Relaxed structures from a DFT study of F on S's site in free-standing monolayer WS2 (2H) under 2% biaxial tension

They can include metastable forms and reference structures, such as a clean host or a free molecule. Learned potentials proposed many of the starting structures, and made any amorphous part.

A slab (FS71W36, charge -1), relaxed in HSE06:
108
Lattice="19.3326 0 0 -9.6663 16.7425 0 0 0 19" pbc="T T F"
S 16.039 1.831 7.896
S -1.622 4.729 7.895
S 0.008 1.855 8.012
S 3.21 1.873 8.02
S 6.444 1.86 8.006
S 9.657 1.858 7.996
S 12.86 1.853 7.968
S 1.627 4.591 8.032
S 4.823 4.65 8.03
S 8.041 4.655 8.014
S 11.258 4.655 7.99
S 14.475 4.665 7.956
S 0.013 7.446 7.99
S 3.222 7.416 8.035
S 6.436 7.441 8.031
S 9.652 7.449 8.014
S -3.231 7.469 7.968
S 12.874 7.456 7.99
S -4.836 10.24 7.996
S -1.604 10.238 7.994
S 1.622 10.225 8.016
S 4.839 10.228 8.033
S 8.051 10.238 8.031
S 11.267 10.241 8.015
S -6.444 13.023 8.006
S -3.218 13.022 7.998
S 0.008 13.017 8.002
S 3.233 13.015 8.016
S 6.466 13.034 8.036
S 9.661 13.031 8.03
S -8.073 15.816 8.02
S -4.83 15.811 7.999
S -1.608 15.808 7.997
S 1.609 15.803 7.994
S 4.836 15.799 7.991
S 8.114 15.827 8.032
W 17.647 2.835 9.322
W 12.888 0.002 9.52
W 16.113 0.024 9.505
W 8.056 2.787 9.542
W 11.273 2.79 9.524
W 14.484 2.788 9.477
W -3.228 5.596 9.477
W -0.021 5.568 9.504
W 9.661 5.582 9.543
W 12.88 5.586 9.512
W -4.835 8.375 9.523
W -1.613 8.371 9.519
W 11.274 8.375 9.543
W -6.441 11.163 9.542
W -3.219 11.161 9.532
W 0.003 11.159 9.541
W -1.606 13.949 9.535
W -4.826 13.95 9.537
W 1.615 13.951 9.541
W -6.435 16.737 9.544
W -3.217 16.737 9.537
W 0.003 16.74 9.532
W 0.046 0.037 9.581
W 1.601 2.73 9.582
W 4.844 2.784 9.555
W 3.209 5.553 9.577
W 6.438 5.577 9.564
W 1.606 8.363 9.551
W 4.827 8.364 9.57
W 8.051 8.373 9.563
W 3.224 11.161 9.559
W 6.447 11.169 9.57
W 9.666 11.169 9.564
W -8.045 13.946 9.555
W 4.838 13.96 9.551
W 8.073 13.977 9.577
F 0.479 1.582 10.999
S 12.903 1.867 11.048
S 16.176 1.906 10.987
S -1.618 4.573 10.987
S 14.508 4.646 11.019
S -3.221 7.425 11.048
S 3.25 1.844 11.091
S 6.458 1.848 11.082
S 9.675 1.857 11.07
S 1.548 4.61 11.088
S 4.831 4.636 11.104
S 8.06 4.644 11.086
S 11.285 4.649 11.062
S -0.019 7.416 11.058
S 3.205 7.426 11.1
S 6.442 7.437 11.102
S 9.671 7.438 11.086
S 12.894 7.435 11.062
S -4.826 10.226 11.07
S -1.612 10.222 11.068
S 1.604 10.226 11.087
S 4.83 10.233 11.102
S 8.057 10.235 11.102
S 11.286 10.231 11.086
S -6.427 13.016 11.082
S -3.215 13.018 11.071
S 0.002 13.021 11.076
S 3.223 13.031 11.087
S 6.448 13.043 11.1
S 9.678 13.03 11.105
S -8.027 15.796 11.09
S -4.822 15.806 11.077
S -1.604 15.808 11.071
S 1.619 15.818 11.068
S 4.846 15.842 11.058
S 8.059 15.886 11.089

A slab (FS71W36, charge -1, net moment 2 μB), relaxed in HSE06:
108
Lattice="19.3326 0 0 -9.6663 16.7425 0 0 0 19" pbc="T T F"
S 3.267 1.832 7.93
S 16.066 1.832 7.929
S -1.625 4.709 7.913
S 1.625 4.709 7.913
S 6.458 1.852 7.973
S 9.666 1.856 7.982
S 12.875 1.852 7.972
S 8.059 4.648 7.98
S 11.274 4.648 7.98
S 4.842 4.652 7.97
S 14.491 4.652 7.969
S 6.447 7.444 7.981
S 9.667 7.441 7.986
S 12.886 7.444 7.981
S -3.229 7.461 7.968
S 0 7.464 7.966
S 3.229 7.461 7.968
S -4.835 10.238 7.986
S -1.612 10.244 7.979
S 1.613 10.244 7.979
S 4.836 10.238 7.986
S 8.057 10.232 7.991
S 11.277 10.232 7.991
S -6.447 13.022 7.995
S -3.224 13.025 7.988
S 0 13.027 7.985
S 3.224 13.025 7.987
S 6.447 13.022 7.994
S 9.667 13.017 8.001
S -8.091 15.806 8.012
S -4.841 15.807 7.991
S -1.611 15.81 7.984
S 1.611 15.81 7.983
S 4.842 15.807 7.99
S 8.092 15.806 8.011
S 0 1.851 8.051
W 1.69 2.847 9.399
W 17.643 2.847 9.398
W 6.446 0 9.519
W 12.887 0 9.518
W 4.841 2.779 9.497
W 8.056 2.787 9.517
W 11.277 2.787 9.517
W 14.492 2.779 9.496
W -3.219 5.595 9.492
W 0 5.587 9.481
W 3.219 5.595 9.492
W 6.446 5.58 9.512
W 9.667 5.578 9.519
W 12.887 5.58 9.511
W -4.833 8.374 9.517
W -1.613 8.381 9.508
W 1.613 8.381 9.508
W 4.834 8.374 9.516
W 8.055 8.369 9.523
W 11.278 8.369 9.523
W -6.444 11.16 9.528
W -3.221 11.166 9.523
W 0 11.166 9.519
W 3.221 11.166 9.522
W 6.444 11.16 9.527
W 9.667 11.155 9.532
W 8.054 13.943 9.54
W 11.279 13.943 9.541
W -4.832 13.951 9.528
W -1.611 13.954 9.523
W 1.612 13.954 9.523
W 4.832 13.951 9.527
W -6.457 16.739 9.526
W 0 16.74 9.521
W 6.458 16.74 9.524
W 9.667 16.716 9.592
F 0 1.401 11.016
S 3.183 1.882 11.022
S 16.15 1.882 11.021
S -1.597 4.626 11.009
S 1.597 4.626 11.009
S 4.823 4.646 11.032
S 14.51 4.646 11.031
S -3.217 7.438 11.045
S 0 7.435 11.032
S 3.217 7.438 11.045
S 6.439 1.861 11.052
S 9.667 1.859 11.055
S 12.894 1.861 11.051
S 8.052 4.648 11.053
S 11.281 4.648 11.052
S 6.44 7.435 11.054
S 9.667 7.436 11.058
S 12.893 7.435 11.054
S -4.829 10.228 11.059
S -1.609 10.231 11.055
S 1.61 10.231 11.054
S 4.83 10.229 11.059
S 8.052 10.224 11.064
S 11.28 10.224 11.065
S -6.436 13.014 11.069
S -3.219 13.023 11.063
S 0.001 13.023 11.059
S 3.22 13.023 11.062
S 6.436 13.014 11.068
S 9.666 13.009 11.074
S -8.035 15.789 11.087
S -4.836 15.818 11.057
S -1.612 15.814 11.058
S 1.613 15.814 11.058
S 4.836 15.818 11.056
S 8.035 15.789 11.086

A slab (FS71W36, charge -1), relaxed in HSE06:
108
Lattice="19.3326 0 0 -9.6663 16.7425 0 0 0 19" pbc="T T F"
S 3.247 1.833 7.939
S 16.086 1.834 7.939
S -1.63 4.705 7.906
S 1.629 4.704 7.906
S 0 1.837 8.047
S 6.451 1.853 7.977
S 9.667 1.857 7.987
S 12.882 1.853 7.977
S 8.057 4.647 7.983
S 11.276 4.647 7.984
S 4.839 4.651 7.972
S 14.494 4.651 7.972
S 6.446 7.442 7.983
S 9.666 7.438 7.988
S 12.887 7.442 7.983
S -3.229 7.461 7.967
S 0 7.469 7.96
S 3.229 7.461 7.967
S -4.834 10.237 7.987
S -1.613 10.248 7.978
S 1.613 10.248 7.978
S 4.835 10.237 7.987
S 8.056 10.229 7.993
S 11.277 10.228 7.993
S -6.446 13.021 7.997
S -3.225 13.029 7.99
S 0 13.031 7.988
S 3.225 13.029 7.99
S 6.446 13.021 7.997
S 9.667 13.013 8.002
S -8.094 15.804 8.019
S -4.848 15.81 7.996
S -1.613 15.813 7.988
S 1.614 15.813 7.989
S 4.848 15.811 7.997
S 8.094 15.804 8.019
W -1.65 2.866 9.404
W 1.651 2.864 9.403
W 6.441 0.002 9.523
W 9.666 -0.001 9.525
W 12.892 0.002 9.523
W 4.832 2.782 9.498
W 8.053 2.787 9.521
W 11.28 2.787 9.521
W 14.501 2.783 9.498
W -3.216 5.596 9.494
W 0 5.587 9.471
W 3.216 5.595 9.493
W 6.443 5.579 9.514
W 9.666 5.576 9.522
W 12.89 5.579 9.514
W -4.832 8.373 9.517
W -1.613 8.383 9.505
W 1.614 8.383 9.505
W 4.832 8.373 9.517
W 8.054 8.366 9.525
W 11.279 8.366 9.525
W -6.443 11.157 9.529
W -3.221 11.167 9.523
W 0 11.169 9.519
W 3.221 11.167 9.523
W 6.443 11.157 9.529
W 9.667 11.151 9.533
W 8.054 13.936 9.543
W 11.279 13.936 9.543
W -4.834 13.951 9.531
W -1.612 13.956 9.526
W 1.612 13.956 9.526
W 4.834 13.951 9.532
W -6.465 16.739 9.533
W 6.465 16.739 9.533
W 9.667 16.708 9.609
S 3.161 1.892 11.016
S 16.172 1.893 11.016
S -1.58 4.635 11.013
S 1.58 4.635 11.013
S 4.818 4.646 11.034
S 14.514 4.647 11.035
S -3.214 7.439 11.046
S 0 7.435 11.025
S 3.214 7.439 11.045
F -0.002 1.34 11.069
S 6.431 1.864 11.054
S 9.666 1.86 11.059
S 12.902 1.864 11.055
S 8.05 4.648 11.056
S 11.283 4.648 11.056
S 6.438 7.434 11.056
S 9.666 7.434 11.06
S 12.895 7.435 11.056
S -4.828 10.227 11.06
S -1.608 10.231 11.054
S 1.609 10.231 11.054
S 4.828 10.227 11.06
S 8.052 10.221 11.066
S 11.281 10.221 11.066
S -6.436 13.01 11.071
S -3.22 13.023 11.065
S 0 13.024 11.061
S 3.22 13.023 11.065
S 6.436 13.01 11.071
S 9.667 13.002 11.077
S -8.033 15.775 11.094
S -4.839 15.819 11.062
S -1.614 15.816 11.061
S 1.614 15.816 11.062
S 4.839 15.819 11.063
S 8.033 15.775 11.094

A slab (FS71W36, charge -2, net moment 1 μB), relaxed in r2SCAN+rVV10:
108
Lattice="19.4003 0 0 -9.7001 16.8011 0 0 0 19" pbc="T T F"
S 3.308 1.842 7.896
S 1.632 4.738 7.898
S 0.003 1.869 8.022
S 6.495 1.861 7.97
S 9.709 1.866 7.995
S 12.934 1.867 8.003
S 16.175 1.877 8.011
S -1.631 4.613 8.024
S 4.874 4.68 7.96
S 8.101 4.671 7.991
S 11.33 4.671 8.012
S 14.561 4.666 8.027
S -3.231 7.442 8.03
S -0.009 7.468 7.989
S 3.243 7.492 7.97
S 6.48 7.48 7.991
S 9.713 7.475 8.012
S 12.941 7.468 8.026
S -4.855 10.265 8.027
S -1.626 10.261 8.011
S 1.611 10.271 7.993
S 4.855 10.274 7.996
S 8.093 10.277 8.013
S 11.321 10.275 8.026
S -6.488 13.083 8.031
S -3.243 13.061 8.011
S -0.006 13.063 8
S 3.229 13.067 7.996
S 6.468 13.068 8.004
S 9.705 13.078 8.027
S -8.138 15.884 8.025
S -4.851 15.858 7.988
S -1.615 15.86 7.993
S 1.615 15.863 7.996
S 4.849 15.867 7.997
S 8.098 15.871 8.012
W 1.708 2.847 9.333
W 3.233 0.028 9.504
W 6.468 0.002 9.521
W 4.865 2.795 9.483
W 8.088 2.799 9.527
W 11.316 2.797 9.542
W 0.022 5.582 9.506
W 3.237 5.614 9.483
W 6.474 5.604 9.516
W 9.705 5.602 9.544
W -1.609 8.392 9.549
W 1.62 8.398 9.521
W 4.851 8.404 9.527
W 8.088 8.404 9.544
W -0.003 11.197 9.54
W 3.231 11.198 9.533
W 6.464 11.202 9.543
W -4.853 14.011 9.549
W -1.62 13.999 9.539
W 1.612 13.998 9.535
W 4.844 13.999 9.537
W -0.002 16.799 9.533
W 3.229 16.796 9.537
W 6.461 16.798 9.541
W 19.355 0.031 9.574
W 17.784 2.748 9.573
W 14.543 2.793 9.553
W -3.217 5.571 9.574
W 12.941 5.597 9.561
W -4.844 8.394 9.565
W 11.321 8.403 9.56
W -6.469 11.21 9.565
W -3.234 11.2 9.555
W 9.702 11.21 9.562
W -8.101 14.031 9.574
W 8.074 13.998 9.554
F -0.463 1.605 10.976
S 3.17 1.907 10.997
S 1.62 4.586 10.995
S 4.842 4.662 11.027
S 6.455 1.871 11.055
S 9.694 1.864 11.074
S 12.922 1.856 11.084
S 16.144 1.852 11.091
S -1.557 4.624 11.09
S 8.076 4.666 11.067
S 11.314 4.661 11.087
S 14.554 4.653 11.103
S 0.019 7.44 11.06
S -3.216 7.452 11.098
S 3.231 7.452 11.055
S 6.462 7.461 11.067
S 9.698 7.466 11.088
S 12.937 7.465 11.1
S -4.846 10.269 11.099
S -1.611 10.262 11.086
S 1.618 10.256 11.07
S 4.845 10.262 11.074
S 8.077 10.268 11.087
S 11.317 10.272 11.101
S -6.471 13.091 11.098
S -3.234 13.074 11.086
S -0.001 13.066 11.076
S 3.227 13.064 11.073
S 6.451 13.063 11.084
S 9.691 13.079 11.104
S -8.089 15.944 11.09
S -4.862 15.896 11.06
S -1.624 15.873 11.07
S 1.611 15.863 11.073
S 4.843 15.864 11.077
S 8.06 15.857 11.092

A slab (FS71W36, charge -2, net moment 1 μB), relaxed in r2SCAN+rVV10:
108
Lattice="19.4003 0 0 -9.7001 16.8011 0 0 0 19" pbc="T T F"
S 3.305 1.841 7.894
S 1.632 4.739 7.894
S 0.003 1.867 8.017
S 6.495 1.86 7.968
S 9.71 1.865 7.996
S 12.935 1.866 8.005
S 16.176 1.876 8.012
S -1.631 4.611 8.024
S 4.875 4.679 7.956
S 8.103 4.67 7.991
S 11.332 4.669 8.015
S 14.562 4.665 8.03
S -3.231 7.44 8.033
S -0.01 7.469 7.988
S 3.243 7.492 7.967
S 6.481 7.479 7.989
S 9.715 7.473 8.013
S 12.943 7.465 8.03
S -4.854 10.262 8.03
S -1.627 10.26 8.013
S 1.611 10.271 7.992
S 4.855 10.274 7.993
S 8.095 10.275 8.012
S 11.323 10.271 8.028
S -6.487 13.079 8.031
S -3.243 13.059 8.012
S -0.006 13.062 8
S 3.229 13.066 7.995
S 6.468 13.066 8.002
S 9.706 13.075 8.026
S -8.137 15.88 8.022
S -4.852 15.856 7.987
S -1.615 15.859 7.993
S 1.615 15.863 7.996
S 4.849 15.866 7.996
S 8.097 15.868 8.01
W 1.703 2.849 9.329
W 3.231 0.026 9.502
W 6.467 0.002 9.52
W 4.864 2.794 9.48
W 8.088 2.798 9.526
W 11.317 2.795 9.544
W 0.024 5.582 9.503
W 3.238 5.613 9.479
W 6.474 5.603 9.513
W 9.706 5.6 9.545
W -1.609 8.391 9.55
W 1.62 8.397 9.519
W 4.852 8.403 9.525
W 8.088 8.402 9.543
W -0.002 11.196 9.54
W 3.232 11.198 9.532
W 6.464 11.2 9.541
W -4.853 14.01 9.549
W -1.62 13.999 9.54
W 1.613 13.997 9.535
W 4.845 13.998 9.536
W -0.002 16.798 9.533
W 3.23 16.795 9.537
W 6.462 16.796 9.54
W 19.357 0.029 9.57
W 17.789 2.744 9.572
W 14.544 2.791 9.556
W -3.216 5.568 9.576
W 12.943 5.595 9.565
W -4.843 8.392 9.569
W 11.322 8.401 9.563
W -6.468 11.208 9.568
W -3.234 11.199 9.558
W 9.702 11.208 9.562
W -8.1 14.028 9.573
W 8.075 13.996 9.552
F -0.46 1.598 10.976
S 3.167 1.907 10.992
S 1.621 4.587 10.993
S 4.841 4.66 11.025
S 16.147 1.85 11.091
S 6.453 1.87 11.053
S 9.693 1.862 11.074
S 12.923 1.853 11.085
S -1.553 4.621 11.09
S 8.075 4.664 11.066
S 11.314 4.658 11.089
S 14.557 4.651 11.106
S -3.214 7.449 11.1
S 0.021 7.439 11.059
S 3.232 7.451 11.052
S 6.462 7.459 11.065
S 9.697 7.464 11.089
S 12.937 7.463 11.104
S -4.845 10.269 11.102
S -1.609 10.261 11.088
S 1.619 10.255 11.069
S 4.845 10.261 11.072
S 8.077 10.267 11.086
S 11.316 10.27 11.103
S -6.471 13.09 11.099
S -3.234 13.074 11.087
S -0.001 13.065 11.076
S 3.227 13.062 11.072
S 6.452 13.061 11.082
S 9.691 13.077 11.103
S -8.089 15.942 11.088
S -4.863 15.897 11.058
S -1.625 15.872 11.069
S 1.611 15.862 11.073
S 4.845 15.862 11.077
S 8.062 15.855 11.089

A slab (FS71W36, charge -2, net moment 3 μB), relaxed in r2SCAN+rVV10:
108
Lattice="19.4003 0 0 -9.7001 16.8011 0 0 0 19" pbc="T T F"
S 16.135 1.849 7.935
S 3.261 1.85 7.943
S -1.63 4.716 7.916
S 1.632 4.712 7.921
S 0 1.863 8.039
S 6.475 1.862 7.979
S 9.7 1.865 7.986
S 12.924 1.861 7.976
S 4.855 4.666 7.978
S 8.084 4.664 7.986
S 11.315 4.664 7.985
S 14.545 4.667 7.974
S -3.239 7.479 7.973
S 0.001 7.487 7.966
S 3.24 7.478 7.975
S 6.469 7.467 7.986
S 9.7 7.466 7.989
S 12.931 7.467 7.984
S -4.852 10.271 7.987
S -1.618 10.278 7.98
S 1.62 10.277 7.98
S 4.853 10.271 7.988
S 8.084 10.265 7.993
S 11.317 10.265 7.992
S -6.469 13.066 7.994
S -3.235 13.07 7.988
S 0.001 13.072 7.985
S 3.237 13.07 7.987
S 6.472 13.067 7.994
S 9.701 13.062 8.001
S -8.109 15.855 7.996
S -4.859 15.866 7.99
S -1.618 15.866 7.985
S 1.618 15.866 7.984
S 4.861 15.866 7.988
S 8.113 15.857 7.996
W 1.668 2.863 9.42
W 17.724 2.863 9.412
W 6.466 0 9.522
W 12.936 0.001 9.52
W 16.188 0 9.522
W 4.85 2.789 9.506
W 8.082 2.796 9.524
W 11.319 2.796 9.523
W 14.549 2.79 9.503
W -3.226 5.606 9.501
W 0.001 5.601 9.483
W 3.225 5.605 9.505
W 6.465 5.597 9.52
W 9.7 5.597 9.525
W 12.936 5.598 9.518
W -4.85 8.402 9.521
W -1.615 8.408 9.51
W 1.616 8.408 9.512
W 4.851 8.402 9.522
W 8.083 8.397 9.528
W 11.318 8.397 9.527
W -6.466 11.197 9.529
W -3.233 11.203 9.524
W 0.001 11.204 9.521
W 3.234 11.204 9.524
W 6.467 11.199 9.53
W 9.701 11.194 9.534
W -8.081 13.995 9.539
W -4.849 14.001 9.529
W -1.617 14.002 9.524
W 1.618 14.003 9.524
W 4.851 14.002 9.528
W 8.084 13.998 9.539
W -6.486 16.798 9.525
W 0.001 16.799 9.524
W 9.705 16.764 9.564
F 0.027 1.473 10.944
S 3.179 1.884 11.028
S 16.221 1.885 11.026
S -1.595 4.644 11.022
S 1.593 4.645 11.028
S 4.838 4.659 11.045
S 14.562 4.66 11.041
S 0 7.458 11.037
S 6.458 1.866 11.06
S 9.701 1.865 11.062
S 12.943 1.866 11.058
S 8.079 4.663 11.062
S 11.322 4.663 11.06
S -3.225 7.462 11.051
S 3.226 7.463 11.053
S 6.463 7.461 11.062
S 9.701 7.462 11.065
S 12.938 7.461 11.061
S -4.846 10.264 11.064
S -1.615 10.266 11.058
S 1.616 10.266 11.058
S 4.847 10.266 11.064
S 8.081 10.261 11.069
S 11.32 10.26 11.069
S -6.46 13.061 11.071
S -3.231 13.068 11.065
S 0.001 13.069 11.061
S 3.232 13.069 11.064
S 6.463 13.064 11.07
S 9.701 13.059 11.075
S -8.072 15.852 11.084
S -4.857 15.875 11.059
S -1.619 15.868 11.062
S 1.621 15.869 11.061
S 4.859 15.877 11.057
S 8.076 15.859 11.083

A slab (FS71W36, charge +1), relaxed in HSE06:
108
Lattice="19.3326 0 0 -9.6663 16.7425 0 0 0 19" pbc="T T F"
S -0.005 1.857 7.941
S 3.219 1.885 7.941
S 16.106 1.886 7.947
S -1.639 4.635 7.945
S 1.632 4.635 7.941
S -8.082 15.795 7.945
S 8.075 15.796 7.947
S 6.441 1.865 7.969
S 9.665 1.863 7.976
S 12.887 1.865 7.974
S 4.837 4.653 7.971
S 8.055 4.652 7.978
S 11.274 4.652 7.981
S 14.49 4.652 7.978
S -3.231 7.435 7.973
S -0.004 7.429 7.962
S 3.225 7.436 7.968
S 6.446 7.44 7.978
S 9.665 7.44 7.984
S 12.882 7.439 7.982
S -4.84 10.227 7.978
S -1.616 10.226 7.97
S 1.61 10.227 7.969
S 4.835 10.229 7.976
S 8.055 10.228 7.981
S 11.273 10.227 7.982
S -6.454 13.017 7.973
S -3.229 13.02 7.97
S -0.002 13.02 7.97
S 3.224 13.021 7.971
S 6.448 13.018 7.974
S 9.663 13.012 7.978
S -4.846 15.815 7.962
S -1.615 15.814 7.969
S 1.612 15.814 7.971
S 4.84 15.816 7.967
W 3.191 0.015 9.483
W 6.434 0.004 9.502
W 9.664 0 9.509
W 12.893 0.004 9.507
W 16.137 0.015 9.487
W 1.609 2.789 9.457
W 4.824 2.79 9.505
W 8.05 2.791 9.512
W 11.277 2.791 9.516
W 14.503 2.79 9.512
W 17.718 2.789 9.461
W -0.003 5.546 9.482
W 3.218 5.572 9.505
W 6.443 5.58 9.514
W 9.664 5.579 9.52
W 12.884 5.58 9.521
W 16.11 5.572 9.511
W -1.615 8.36 9.504
W 1.609 8.36 9.502
W 4.831 8.366 9.512
W 8.052 8.37 9.52
W 11.275 8.37 9.522
W 14.496 8.366 9.517
W -3.226 11.159 9.51
W -0.003 11.156 9.505
W 3.221 11.159 9.508
W 6.444 11.161 9.515
W 9.664 11.158 9.521
W 12.883 11.161 9.517
W -4.844 13.954 9.504
W -1.617 13.952 9.506
W 1.612 13.952 9.507
W 4.839 13.954 9.507
W 8.057 13.955 9.512
W 11.27 13.955 9.511
W 9.663 16.74 9.461
F -0.002 1.859 10.69
S 3.181 1.865 11.022
S 6.433 1.857 11.044
S 9.662 1.857 11.049
S 12.893 1.857 11.05
S 16.147 1.865 11.028
S -1.598 4.613 11.026
S 1.595 4.613 11.022
S 4.827 4.647 11.046
S -3.219 7.433 11.049
S -0.002 7.41 11.029
S 3.214 7.432 11.044
S -1.612 10.223 11.043
S 1.607 10.222 11.041
S 4.828 10.229 11.049
S -6.449 13.029 11.049
S -3.23 13.025 11.043
S -0.003 13.02 11.041
S 3.224 13.024 11.044
S 6.444 13.027 11.049
S -8.081 15.842 11.026
S -4.861 15.826 11.029
S -1.621 15.813 11.042
S 1.614 15.812 11.044
S 4.855 15.825 11.033
S 8.078 15.841 11.028
S 8.05 4.647 11.054
S 11.275 4.647 11.058
S 14.501 4.647 11.053
S 6.438 7.438 11.054
S 9.663 7.439 11.059
S 12.888 7.439 11.059
S -4.834 10.231 11.052
S 8.051 10.231 11.058
S 11.276 10.231 11.059
S 9.664 13.024 11.054

A slab (FS71W36, net moment 1 μB), relaxed in HSE06:
108
Lattice="19.3326 0 0 -9.6663 16.7425 0 0 0 19" pbc="T T F"
S 16.045 1.834 7.91
S -1.621 4.72 7.91
S -0.01 1.866 8.024
S 3.222 1.878 7.992
S 6.446 1.862 7.995
S 9.661 1.858 7.993
S 12.865 1.853 7.975
S 1.635 4.61 8.007
S 4.833 4.653 8.014
S 8.049 4.654 8.003
S 11.265 4.653 7.989
S 14.481 4.661 7.967
S 0.014 7.436 7.998
S 3.226 7.427 8.019
S 6.442 7.441 8.016
S 9.659 7.445 8.005
S -3.227 7.465 7.975
S 12.88 7.451 7.989
S -4.834 10.237 7.993
S -1.603 10.232 7.994
S 1.621 10.225 8.009
S 4.839 10.228 8.02
S 8.054 10.233 8.016
S 11.272 10.235 8.004
S -6.444 13.02 7.995
S -3.216 13.019 7.991
S 0.009 13.017 7.999
S 3.233 13.016 8.009
S 6.459 13.025 8.019
S 9.664 13.021 8.014
S -8.071 15.804 7.992
S -4.83 15.811 7.986
S -1.606 15.809 7.991
S 1.615 15.805 7.994
S 4.845 15.803 7.998
S 8.102 15.811 8.007
W 17.621 2.848 9.373
W 0.036 0.004 9.541
W 3.221 0.001 9.521
W 12.892 0.003 9.525
W 16.133 0.012 9.516
W 1.625 2.757 9.541
W 4.84 2.785 9.54
W 8.056 2.788 9.535
W 11.274 2.79 9.524
W 14.485 2.787 9.492
W -3.226 5.595 9.493
W 0 5.555 9.516
W 6.445 5.579 9.55
W 9.664 5.581 9.537
W 12.882 5.585 9.517
W -4.834 8.374 9.525
W -1.612 8.367 9.525
W 1.614 8.363 9.545
W 11.276 8.373 9.537
W -6.442 11.162 9.535
W -3.218 11.16 9.53
W 0.004 11.157 9.538
W 9.668 11.162 9.55
W -8.047 13.949 9.541
W -4.829 13.95 9.527
W -1.607 13.95 9.53
W 1.617 13.95 9.538
W 4.842 13.954 9.545
W -3.218 16.74 9.527
W 0.003 16.74 9.53
W 3.217 5.563 9.558
W 4.833 8.365 9.556
W 8.055 8.372 9.55
W 3.226 11.159 9.551
W 6.45 11.165 9.556
W 8.068 13.965 9.558
F 0.344 1.662 10.859
S 16.146 1.891 11.011
S -1.62 4.604 11.011
S 14.503 4.648 11.033
S 3.235 1.847 11.072
S 6.452 1.851 11.071
S 9.671 1.857 11.067
S 12.896 1.866 11.055
S 1.583 4.609 11.075
S 4.836 4.639 11.087
S 8.06 4.645 11.078
S 11.283 4.649 11.064
S -3.223 7.432 11.055
S -0.008 7.416 11.061
S 3.216 7.43 11.09
S 6.446 7.437 11.09
S 9.671 7.438 11.079
S 12.892 7.437 11.064
S -4.828 10.229 11.067
S -1.611 10.223 11.068
S 1.609 10.226 11.082
S 4.835 10.231 11.09
S 8.06 10.231 11.09
S 11.285 10.23 11.078
S -6.432 13.02 11.072
S -3.219 13.021 11.066
S 0.002 13.021 11.072
S 3.226 13.027 11.082
S 6.451 13.033 11.09
S 9.678 13.025 11.087
S -8.037 15.808 11.072
S -4.833 15.812 11.06
S -1.608 15.81 11.066
S 1.619 15.816 11.068
S 4.851 15.832 11.061
S 8.077 15.857 11.075

A slab (FS71W36, net moment 1 μB), relaxed in HSE06:
108
Lattice="19.3326 0 0 -9.6663 16.7425 0 0 0 19" pbc="T T F"
S 16.04 1.836 7.908
S -1.625 4.724 7.908
S -0.015 1.869 8.024
S 3.217 1.881 7.993
S 6.441 1.864 7.996
S 9.655 1.86 7.992
S 12.86 1.855 7.973
S 1.632 4.613 8.008
S 4.828 4.655 8.015
S 8.044 4.656 8.004
S 11.259 4.656 7.988
S 14.477 4.664 7.965
S 0.01 7.439 7.997
S 3.222 7.429 8.02
S 6.437 7.444 8.018
S 9.654 7.448 8.006
S -3.232 7.468 7.973
S 12.875 7.454 7.988
S -4.839 10.241 7.992
S -1.607 10.235 7.994
S 1.618 10.228 8.009
S 4.835 10.23 8.021
S 8.05 10.236 8.018
S 11.267 10.238 8.005
S -6.449 13.023 7.996
S -3.221 13.023 7.992
S 0.005 13.019 7.999
S 3.229 13.018 8.009
S 6.455 13.027 8.02
S 9.66 13.024 8.016
S -8.075 15.806 7.993
S -4.835 15.813 7.988
S -1.611 15.811 7.992
S 1.61 15.807 7.994
S 4.841 15.805 7.997
S 8.098 15.813 8.007
W 17.616 2.852 9.37
W 0.03 0.006 9.542
W 3.216 0.004 9.523
W 6.443 0 9.528
W 9.665 0 9.529
W 12.887 0.005 9.523
W 16.129 0.015 9.516
W 1.62 2.76 9.542
W 4.835 2.788 9.542
W 8.051 2.791 9.535
W 11.269 2.792 9.523
W 14.48 2.789 9.49
W -3.231 5.599 9.491
W -0.004 5.558 9.516
W 9.66 5.583 9.537
W 12.877 5.587 9.515
W -1.616 8.37 9.523
W 1.609 8.366 9.546
W 11.272 8.376 9.537
W 14.494 8.377 9.523
W -6.447 11.165 9.535
W -3.222 11.163 9.53
W 0 11.16 9.538
W -8.052 13.952 9.542
W -4.834 13.953 9.528
W -1.611 13.952 9.531
W 1.613 13.953 9.538
W 4.837 13.956 9.546
W 3.213 5.565 9.559
W 6.44 5.581 9.551
W 4.829 8.367 9.558
W 8.05 8.374 9.552
W 3.222 11.162 9.551
W 6.446 11.167 9.558
W 9.664 11.165 9.552
W 8.064 13.967 9.559
F 0.336 1.666 10.858
S 16.142 1.894 11.01
S -1.624 4.607 11.01
S 14.499 4.651 11.031
S 3.229 1.85 11.073
S 6.447 1.854 11.073
S 9.667 1.86 11.066
S 12.892 1.869 11.053
S 1.578 4.612 11.076
S 4.832 4.642 11.089
S 8.056 4.647 11.079
S 11.279 4.651 11.063
S -3.228 7.434 11.054
S -0.013 7.419 11.06
S 3.211 7.432 11.091
S 6.442 7.439 11.092
S 9.668 7.44 11.079
S 12.889 7.439 11.063
S -4.832 10.231 11.067
S -1.615 10.225 11.067
S 1.604 10.228 11.082
S 4.83 10.233 11.092
S 8.056 10.234 11.092
S 11.281 10.232 11.079
S -6.437 13.022 11.073
S -3.223 13.023 11.066
S -0.002 13.023 11.072
S 3.221 13.029 11.082
S 6.446 13.036 11.091
S 9.673 13.027 11.089
S -8.043 15.812 11.073
S -4.837 15.815 11.061
S -1.612 15.813 11.066
S 1.615 15.819 11.067
S 4.846 15.835 11.06
S 8.072 15.861 11.076
